We ran RPBE//rev-vdW-DF2 on the surface reaction SiClF* → SiF* + Cl* on the Si-terminated IrSi(011) surface (axes b < a < c) and found that its activation barrier from the adsorbed reactant is 0.41 eV.
When the bond-breaking step that turns adsorbed CH3CHO into adsorbed CH3CO plus hydrogen adatom on Al/Co-terminated CoAl(110) is calculated with optB88-vdW//rev-vdW-DF2 (remark: the same calculation in rev-vdW-DF2 missed its lab check), the activation barrier from the adsorbed reactant is 0.04 eV and the energy of the transition state relative to the gas-phase reactant is -1.40 eV.
We ran r2SCAN+rVV10//rev-vdW-DF2 on SiH2N(CH3)2* dissociation to N(CH3)2* and SiH2* on the Si termination of ZrSi2(021) (c < a < b setting) (remark: the same calculation in rev-vdW-DF2 missed its lab check) and found that its activation barrier from the adsorbed reactant is 0.53 eV.
We ran optB88-vdW//rev-vdW-DF2 on the reaction Cu(dmap)2* → Cu(CH3N(CH3)CH2C(CH3)O)(dmap)* + H* on Cu(111) (dmap: 1-dimethylamino-2-propoxide) (remark: the same calculation in rev-vdW-DF2 missed its lab check) and found that its activation barrier from the adsorbed reactant is 0.86 eV and its energy of the transition state relative to the gas-phase reactant is -1.65 eV.
When the bond-breaking step that turns adsorbed CCCHCHCC into adsorbed CCCHCCC plus hydrogen adatom on Al/Ir-terminated IrAl(110) is calculated with r2SCAN+rVV10//rev-vdW-DF2 (remark: the same calculation in rev-vdW-DF2 missed its lab check; a much lower path may exist), the activation barrier from the adsorbed reactant is 2.16 eV.
When CH3C(CH3)OH* → CH3C(CH3)O* + H* on Ru(0001) is calculated with rev-vdW-DF2 (remark: this method missed its lab check), the activation barrier from the adsorbed reactant is 0.73 eV.
When the reaction NbCp(CO)4* → Nb(CO)4* + (Cp)* on Si-terminated NbSi2(10-12) is calculated with optB88-vdW//rev-vdW-DF2 (remark: the same calculation in rev-vdW-DF2 missed its lab check; the barrier may be far too high, as the path may not begin at the reactant's lowest pose), the activation barrier from the adsorbed reactant is 1.06 eV and the energy of the transition state relative to the gas-phase reactant is -0.44 eV.
When the elementary step CH3NC(CH2)NCH3* + * → CH3NC(CH2)NCH2* + H* on NiSi2(111) with Si termination is calculated with RPBE//rev-vdW-DF2 (remark: the barrier may be too low, as DFT didn't follow the whole path), the activation barrier from the adsorbed reactant is 1.16 eV.
We ran RPBE//rev-vdW-DF2 on SiF2I2(a) → SiFI2(a) + F(a) on the Si-terminated (111) face of TiSi2, Strukturbericht C54 (remark: a lower path, on which other bonds change too, may exist; only an estimate, as no saddle converged; the reactant is unbound in this method, so this means little) and found that its activation barrier from the adsorbed reactant is 1.11 eV.
We ran RPBE//rev-vdW-DF2 on the reaction SiI* → I* + Si* on Co/Si-terminated CoSi(100) and found that its activation barrier from the adsorbed reactant is 0.16 eV.
We ran r2SCAN+rVV10//rev-vdW-DF2 on the reaction Ti(NH2)I3* → Ti(NH)I3* + H* on N/Ti-terminated TiN(100) (remark: the same calculation in rev-vdW-DF2 missed its lab check) and found that its activation barrier from the adsorbed reactant is 1.32 eV.
When Ir(CH2CHCH2)(CO)3* → Ir(CH2CCH2)(CO)3* + H* on Ir(111) is calculated with RPBE//rev-vdW-DF2 (remark: a bond is so stretched that an adsorbate may be little more than its pieces; a ligand is bound by another atom than usual; the barrier may be far too high, as the path may not begin at the reactant's lowest pose; it probably has a faster way to split), the activation barrier from the adsorbed reactant is 0.52 eV.
When CHCHC* → CCHC* + H* on Rh(211) is calculated with RPBE//rev-vdW-DF2, the activation barrier from the adsorbed reactant is 1.13 eV.
We ran rev-vdW-DF2 on the surface reaction CH2CC(ads) → CHCC(ads) + H(ads) on ScSi(010) with mixed Sc/Si termination (c < a < b) (remark: this method missed its lab check) and found that its activation barrier from the adsorbed reactant is 1.22 eV.
When the reaction CH3CH2CH2* → CH3CH2CH* + H* on Si-terminated hexagonal MoSi2(10-11) is calculated with rev-vdW-DF2 (remark: this method missed its lab check), the activation barrier from the adsorbed reactant is 0.76 eV.
When the reaction cyclo[CCHCHCHCH]* → cyclo[CCCHCHCH]* + H* on Al/Sc-terminated Al3Sc(111) is calculated with r2SCAN+rVV10//rev-vdW-DF2 (remark: the same calculation in rev-vdW-DF2 missed its lab check), the activation barrier from the adsorbed reactant is 1.32 eV.